{"formula": "InSn₃Bi", "sg": "P2₁/m", "xc": "r2SCAN+rVV10", "elastic constant C44 [GPa]": 19.4, "elastic constant C55 [GPa]": 8.1, "elastic constant C66 [GPa]": 9.9, "elastic constant C15 [GPa]": -3.1, "elastic constant C25 [GPa]": -8.7, "elastic constant C35 [GPa]": 1.3}
{"formula": "Ti₂PS₁₀", "sg": "P2₁2₁2", "xc": "r2SCAN+rVV10", "elastic constant C11 [GPa]": 86.5, "elastic constant C12 [GPa]": 7.6, "elastic constant C13 [GPa]": 11.4, "elastic constant C22 [GPa]": 23.8, "elastic constant C23 [GPa]": 3.9, "elastic constant C33 [GPa]": 22.8}
{"formula": "Sc₅Ru₂", "sg": "C2/c", "xc": "r2SCAN", "elastic constant C46 [GPa]": 2.7}
{"formula": "BaSr₃Zn₄", "sg": "P4/mmm", "xc": "r2SCAN", "elastic constant C11 [GPa]": 51.9, "elastic constant C12 [GPa]": 11.4, "elastic constant C13 [GPa]": 16.3, "elastic constant C33 [GPa]": 47.0, "elastic constant C44 [GPa]": 19.6, "elastic constant C66 [GPa]": 15.1}
{"formula": "YCo₂Sn₂", "sg": "P2₁/m", "xc": "r2SCAN", "elastic constant C11 [GPa]": 139, "elastic constant C12 [GPa]": 48.2, "elastic constant C13 [GPa]": 70.2, "elastic constant C22 [GPa]": 147, "elastic constant C23 [GPa]": 72.6, "elastic constant C33 [GPa]": 112}
{"formula": "Y₄Ga₆Al₇", "sg": "Im3̄m", "xc": "r2SCAN", "elastic constant C11 [GPa]": 113, "elastic constant C12 [GPa]": 62.2, "elastic constant C44 [GPa]": 44.1}
{"formula": "EuZn2P2", "sg": "P-3m1", "xc": "r2SCAN", "elastic constant C11 [GPa]": 147, "elastic constant C12 [GPa]": 36.9, "elastic constant C13 [GPa]": 39.0, "elastic constant C33 [GPa]": 122, "elastic constant C44 [GPa]": 42.0, "elastic constant C14 [GPa]": 9.3}
{"formula": "LiVO₂", "sg": "C2/m", "xc": "r2SCAN+U", "elastic constant C44 [GPa]": 58.6, "elastic constant C55 [GPa]": 58.0, "elastic constant C66 [GPa]": 97.5, "elastic constant C15 [GPa]": 18.9, "elastic constant C25 [GPa]": -19.4, "elastic constant C35 [GPa]": 2.0}
{"formula": "C₁₄H₁₀Br₂Cu₂N₄", "sg": "C2/c", "xc": "r2SCAN+rVV10", "elastic constant C11 [GPa]": 13.9, "elastic constant C12 [GPa]": 6.2, "elastic constant C13 [GPa]": 10.9, "elastic constant C22 [GPa]": 18.4, "elastic constant C23 [GPa]": 10.8, "elastic constant C33 [GPa]": 58.5}
{"formula": "BaNi", "sg": "P63/mmc", "xc": "r2SCAN+rVV10", "elastic constant C11 [GPa]": 53.7, "elastic constant C12 [GPa]": 21.7, "elastic constant C13 [GPa]": 5.7, "elastic constant C33 [GPa]": 31.5, "elastic constant C44 [GPa]": 0.8}
{"formula": "SrMgPdSi₂", "sg": "I4̄m2", "xc": "r2SCAN", "elastic constant C11 [GPa]": 132, "elastic constant C12 [GPa]": 46.4, "elastic constant C13 [GPa]": 52.9, "elastic constant C33 [GPa]": 156, "elastic constant C44 [GPa]": 59.6, "elastic constant C66 [GPa]": 47.9}
{"formula": "KAu₄In₂", "sg": "I4/mcm", "xc": "r2SCAN", "elastic constant C11 [GPa]": 87.5, "elastic constant C12 [GPa]": 43.9, "elastic constant C13 [GPa]": 66.2, "elastic constant C33 [GPa]": 171, "elastic constant C44 [GPa]": 19.9, "elastic constant C66 [GPa]": 19.9}
{"formula": "CuPtSbS₂", "sg": "Cmc2₁", "xc": "r2SCAN", "elastic constant C44 [GPa]": 34.4, "elastic constant C55 [GPa]": 41.8, "elastic constant C66 [GPa]": 47.3}
{"formula": "Mg₂RuIn", "sg": "Imm2", "xc": "r2SCAN", "elastic constant C44 [GPa]": 36.6, "elastic constant C55 [GPa]": 106, "elastic constant C66 [GPa]": 86.2}
{"formula": "Mg6NiPt5", "sg": "Cmmm", "xc": "r2SCAN", "elastic constant C44 [GPa]": 86.4, "elastic constant C55 [GPa]": 87.0, "elastic constant C66 [GPa]": 78.1}
{"formula": "Y₂MnF₈", "sg": "C2/m", "xc": "r2SCAN+U", "elastic constant C11 [GPa]": 92.3, "elastic constant C12 [GPa]": 79.2, "elastic constant C13 [GPa]": 59.6, "elastic constant C22 [GPa]": 229, "elastic constant C23 [GPa]": 109, "elastic constant C33 [GPa]": 145}
{"formula": "La₆AlSb₂", "sg": "P6̄2m", "xc": "r2SCAN+rVV10", "elastic constant C11 [GPa]": 81.3, "elastic constant C12 [GPa]": 37.8, "elastic constant C13 [GPa]": 30.4, "elastic constant C33 [GPa]": 69.9, "elastic constant C44 [GPa]": 29.1}
{"formula": "TiNi3Zn2", "sg": "P4/mmm", "xc": "r2SCAN", "elastic constant C11 [GPa]": 221, "elastic constant C12 [GPa]": 125, "elastic constant C13 [GPa]": 157, "elastic constant C33 [GPa]": 204, "elastic constant C44 [GPa]": 109, "elastic constant C66 [GPa]": 74.3}
{"formula": "LaZrTaN₃", "sg": "P2₁/m", "xc": "r2SCAN", "elastic constant C44 [GPa]": 146, "elastic constant C55 [GPa]": 95.9, "elastic constant C66 [GPa]": 119, "elastic constant C15 [GPa]": 15.0, "elastic constant C25 [GPa]": -11.5, "elastic constant C35 [GPa]": 4.8}
{"formula": "Bi2MnTe4", "sg": "R-3m", "xc": "r2SCAN+rVV10", "elastic constant C11 [GPa]": 71.3, "elastic constant C12 [GPa]": 23.5, "elastic constant C13 [GPa]": 20.0, "elastic constant C33 [GPa]": 38.1, "elastic constant C44 [GPa]": 18.9, "elastic constant C14 [GPa]": 6.7}
{"formula": "La₂ReO₅", "sg": "I4/m", "xc": "r2SCAN", "elastic constant C11 [GPa]": 245, "elastic constant C12 [GPa]": 89.1, "elastic constant C13 [GPa]": 101, "elastic constant C33 [GPa]": 228, "elastic constant C44 [GPa]": 55.1, "elastic constant C66 [GPa]": 60.4}
{"formula": "LuNbO₄", "sg": "C2/m", "xc": "r2SCAN", "elastic constant C11 [GPa]": 248, "elastic constant C12 [GPa]": 116, "elastic constant C13 [GPa]": 98.2, "elastic constant C22 [GPa]": 242, "elastic constant C23 [GPa]": 82.7, "elastic constant C33 [GPa]": 291}
{"formula": "ZnSnP₂O₇", "sg": "P1̄", "xc": "r2SCAN", "elastic constant C45 [GPa]": 0.1, "elastic constant C46 [GPa]": 1.8, "elastic constant C56 [GPa]": -4.8}
{"formula": "Sr₃Ga₃Si₂", "sg": "Cmcm", "xc": "r2SCAN", "elastic constant C11 [GPa]": 108, "elastic constant C12 [GPa]": 24.8, "elastic constant C13 [GPa]": 28.1, "elastic constant C22 [GPa]": 86.0, "elastic constant C23 [GPa]": 27.3, "elastic constant C33 [GPa]": 81.3}
{"formula": "Ti₄C₃O", "sg": "R3̄m", "xc": "r2SCAN", "elastic constant C11 [GPa]": 479, "elastic constant C12 [GPa]": 137, "elastic constant C13 [GPa]": 125, "elastic constant C33 [GPa]": 450, "elastic constant C44 [GPa]": 151, "elastic constant C14 [GPa]": 10.2}
{"formula": "La₅Al₅Sn", "sg": "P6̄m2", "xc": "r2SCAN", "elastic constant C11 [GPa]": 103, "elastic constant C12 [GPa]": 39.8, "elastic constant C13 [GPa]": 27.7, "elastic constant C33 [GPa]": 126, "elastic constant C44 [GPa]": 27.6}
{"formula": "VS₃O₉", "sg": "Cc", "xc": "r2SCAN+U", "elastic constant C46 [GPa]": -5.4}
{"formula": "C₁₆H₁₂N₂S₂", "sg": "P2₁/m", "xc": "r2SCAN+rVV10", "elastic constant C44 [GPa]": 6.9, "elastic constant C55 [GPa]": 18.2, "elastic constant C66 [GPa]": 6.7, "elastic constant C15 [GPa]": -11.5, "elastic constant C25 [GPa]": -0.9, "elastic constant C35 [GPa]": -7.1}
{"formula": "NbVCrRu", "sg": "P4mm", "xc": "r2SCAN", "elastic constant C11 [GPa]": 337, "elastic constant C12 [GPa]": 76.7, "elastic constant C13 [GPa]": 90.8, "elastic constant C33 [GPa]": 375, "elastic constant C44 [GPa]": 65.4, "elastic constant C66 [GPa]": 74.4}
{"formula": "C₁₀H₁₈CaO₅", "sg": "P1̄", "xc": "r2SCAN+rVV10", "elastic constant C44 [GPa]": 24.0, "elastic constant C55 [GPa]": 4.9, "elastic constant C66 [GPa]": 9.0, "elastic constant C14 [GPa]": 5.2, "elastic constant C15 [GPa]": -1.2, "elastic constant C16 [GPa]": 3.4}
{"formula": "HfRh₄Al₃", "sg": "R3̄m", "xc": "r2SCAN", "elastic constant C11 [GPa]": 305, "elastic constant C12 [GPa]": 165, "elastic constant C13 [GPa]": 149, "elastic constant C33 [GPa]": 322, "elastic constant C44 [GPa]": 46.7, "elastic constant C14 [GPa]": -40.2}
{"formula": "Er-124 (Ba₂ErCu₄O₈)", "xc": "r2SCAN", "elastic constant C44 [GPa]": 18.1, "elastic constant C55 [GPa]": 85.4, "elastic constant C66 [GPa]": 58.8}